First-principles data

1. SrBiAsO6 [P312]: r²SCAN formation energy per atom -1.69 eV/atom